Calculated properties

We ran LAK on Hf6NO [P-3] (remark: doubtful: it includes the strain energy of another functional's geometry) and found that its formation energy is -1.23 eV per atom.